Computed values

ordered YInSe2.5S0.5 (space group Cm) / r2SCAN+D3(BJ) (remark: without LO-TO splitting) / highest-frequency Γ mode without LO–TO splitting: 284 1/cm
MgCd2S3 (space group P3m1) / HSE / theoretical bandgap: 2.53 eV
ordered Al2Se1.5S1.5 (space group Cm) / TASK (remark: doubtful) / me*: 0.43 m_0
FrBiBr6 (space group R-3), +0.75% biaxial strain parallel to (11-20) / HSE / theoretical bandgap: 1.21 eV